Calculated properties

We ran CCSD(T)//ωB97X-D3(BJ) on the gas-phase dissociative electron attachment e⁻ + As(OMe) → As + OCH3⁻ (remark: not checked against measurements) and found that its thermochemical threshold at 0 K is 1.11 eV.